Simulation summary

At the N12 level, Ga3 Hf2 W1 (No. 166) shows a DOS within ~0.4 eV of E<sub>F</sub> of 0.539 states/eV per atom.
At the HSE06+D3(BJ) level, Mo2 Nb1 Se8 V1 (No. 187) (remark: doubtful: the cells may be in different spin or electronic states, so their differences needn't come from the stated change) shows a DOS within ~0.4 eV of E<sub>F</sub> of 0.192 states/eV per atom and a spin polarization ratio near the Fermi energy of 4.84 %.
At the TPSS level, a neutral Fe monovacancy (V<sub>Fe</sub>) in Al3 Fe2 (No. 139) (25-atom cell) shows a DOS within ~0.4 eV of E<sub>F</sub> of 0.687 states/eV per atom, a spin polarization ratio near the Fermi energy of -34.51 %, a total spin magnetic moment of the cell of 4.086 μ_B and a highest spin magnetic moment among all atomic sites of 0.991 μ_B.
According to SOGGA11, an Au atom occupying a Cu lattice site (Au<sub>Cu</sub>) in Al7 Cu1 (No. 123) (1 in 4) (remark: doubtful) has a DOS within ~0.4 eV of E<sub>F</sub> of 0.350 states/eV per atom.
According to r²SCAN+SOC, Mo substituting for W (site 4 of 4) in NbW7 (P4/mmm) (1 in 28) has a DOS within ~0.4 eV of E<sub>F</sub> of 0.367 states/eV per atom.
At the DFT (LDA) level, Mo1 Pd3 (No. 139) shows a DOS within ~0.4 eV of E<sub>F</sub> of 0.803 states/eV per atom.
According to DFT-PBEsol, neutral interstitial H (H<sub>i</sub>) in C1 Y1 (No. 12) (24-atom cell) has a DOS within ~0.4 eV of E<sub>F</sub> of 0.473 states/eV per atom.
According to rev-vdW-DF2, a Te atom occupying an As lattice site (Te<sub>As</sub>) in As2 Pt1 Rb4 (No. 166) (1 in 8) has a DOS within ~0.4 eV of E<sub>F</sub> of 0.661 states/eV per atom.
At the optB86b-vdW level, a neutral Ir vacancy in SrCaIr2Si2 (P4mm) (24-atom cell) shows a DOS within ~0.4 eV of E<sub>F</sub> of 0.518 states/eV per atom.
According to DFT-r2SCAN, Au4 Bi1 In10 (No. 2) has a DOS within ~0.4 eV of E<sub>F</sub> of 0.346 states/eV per atom.
According to DFT-PBEsol, Bi2 Cu1 Zr6 (No. 189) has a DOS within ~0.4 eV of E<sub>F</sub> of 0.843 states/eV per atom.
At the GFN1-xTB (tight binding) level, In substituting for Si (site 4 of 7) in MoSi7C8 (P3m1) (14.3% In) shows a DOS within ~0.4 eV of E<sub>F</sub> of 0.306 states/eV per atom.
According to DFT-HSE06, a neutral Zn vacancy (site 2 of 4) in YPd4Zn8 (C2/m) (26-atom cell) has a DOS within ~0.4 eV of E<sub>F</sub> of 0.366 states/eV per atom.
According to vdW-DF-cx, a Na atom occupying a Hf lattice site (Na<sub>Hf</sub>) (6-fold site) in Hf3 Si2 (No. 127) (1 in 18) has a DOS within ~0.4 eV of E<sub>F</sub> of 0.633 states/eV per atom.
At the SCAN+rVV10 level, a Rh atom occupying a Ti lattice site (Rh<sub>Ti</sub>) in γ-TiAl (No. 123) (12.5% Rh) shows a DOS within ~0.4 eV of E<sub>F</sub> of 0.820 states/eV per atom.
At the DFT-r2SCAN level, a neutral Ti monovacancy (V<sub>Ti</sub>) (next to 8 Ti) in Ag2 Ti3 (No. 139) (25-atom cell) shows a DOS within ~0.4 eV of E<sub>F</sub> of 0.906 states/eV per atom.
According to r²SCAN+D3(BJ), a neutral Cu monovacancy (V<sub>Cu</sub>) (site 1 of 2) in Cu6 Pd6 Y1 (No. 12) (26-atom cell) has a DOS within ~0.4 eV of E<sub>F</sub> of 0.304 states/eV per atom.
At the r²SCAN+D3(BJ) level, a Cd atom occupying an In lattice site (Cd<sub>In</sub>) in In1 O2 Sc3 (No. 59) (1 in 4) shows a DOS within ~0.4 eV of E<sub>F</sub> of 0.289 states/eV per atom.
At the r²SCAN+rVV10 level, a Mo atom occupying a Nb lattice site (Mo<sub>Nb</sub>) in 2H-NbSe<sub>2</sub> (1 in 8) shows a DOS within ~0.4 eV of E<sub>F</sub> of 0.633 states/eV per atom.
At the DFT-PBEsol level, a neutral Zn vacancy in Y2ZnAl (Amm2) (24-atom cell) shows a DOS within ~0.4 eV of E<sub>F</sub> of 1.050 states/eV per atom.
At the DFT-r2SCAN level, a Zn atom occupying an In lattice site (Zn<sub>In</sub>) in Au5 In2 Pd1 (No. 55) (6.25% Zn) shows a DOS within ~0.4 eV of E<sub>F</sub> of 0.316 states/eV per atom.
According to DFT-PBEsol, Hf1 N8 Zr7 (No. 187) has a DOS within ~0.4 eV of E<sub>F</sub> of 0.265 states/eV per atom.
At the DFT-PBEsol level, an isolated sheet of Fe1 Nb2 S6 shows a DOS within ~0.4 eV of E<sub>F</sub> of 0.414 states/eV per atom, a spin polarization ratio near the Fermi energy of -55.13 % and a highest spin magnetic moment among all atomic sites of 2.117 μ_B.
At the DFT-r2SCAN level, Fe2 Pd1 Pt5 V1 (No. 42) (remark: doubtful) shows a DOS within ~0.4 eV of E<sub>F</sub> of 0.588 states/eV per atom, a spin polarization ratio near the Fermi energy of -43.53 %, a highest spin magnetic moment among all atomic sites of 3.333 μ_B and a formation energy referenced to the Fmmm phases of VFe<sub>2</sub>Pd<sub>6</sub> and VFe<sub>2</sub>Pt<sub>6</sub> of -4.933 meV per atom.
At the DFT-PBEsol level, a Re atom occupying a Mo lattice site (Re<sub>Mo</sub>) in Mo1 Nb7 (No. 139) (1 in 4) shows a DOS within ~0.4 eV of E<sub>F</sub> of 1.194 states/eV per atom.
At the DFT-PBEsol level, an Ag atom occupying a Zn lattice site (Ag<sub>Zn</sub>) in Ga3 In1 Zn1 (No. 1) (1 in 5) shows a DOS within ~0.4 eV of E<sub>F</sub> of 0.344 states/eV per atom.
According to r²SCAN+SOC, a neutral In monovacancy (V<sub>In</sub>) (11-fold site) in In5 Ir1 Zr1 (No. 123) (28-atom cell) has a DOS within ~0.4 eV of E<sub>F</sub> of 0.368 states/eV per atom.
At the DFT-HSE06 level, Au substituting for Fe in FeIr3 (Pm-3m) (1 in 8) shows a DOS within ~0.4 eV of E<sub>F</sub> of 0.664 states/eV per atom, a spin polarization ratio near the Fermi energy of 7.02 %, a total spin magnetic moment of the cell of 28.73 μ_B and a highest spin magnetic moment among all atomic sites of 3.595 μ_B.
According to SOGGA11, a Nb atom occupying a Ti lattice site (Nb<sub>Ti</sub>) in C15 TiCo<sub>2</sub> (1 in 8) has a DOS within ~0.4 eV of E<sub>F</sub> of 1.605 states/eV per atom.
At the DFT-PBEsol level, Ta3NbMo4 (Im-3m) shows a DOS within ~0.4 eV of E<sub>F</sub> of 0.726 states/eV per atom, an elastic stiffness constant C<sub>12</sub> of 157.8 GPa, an elastic stiffness constant C<sub>44</sub> of 76.18 GPa, a highest Γ-point phonon frequency of the simulation cell of 251.2 1/cm and a formation energy referenced to the Im-3m phases of Ta<sub>3</sub>Mo<sub>5</sub> and Ta<sub>3</sub>Nb<sub>5</sub> of -45.91 meV per atom.
According to DFT-r2SCAN, a neutral S vacancy (site 4 of 5) in a sheet of NbW2S5Te (27-atom cell) has a DOS within ~0.4 eV of E<sub>F</sub> of 0.224 states/eV per atom.
At the GAM level, P substituting for C (site 1 of 2) in Nb4GaC3 (P63/mmc) (4.17% P) shows a DOS within ~0.4 eV of E<sub>F</sub> of 0.333 states/eV per atom.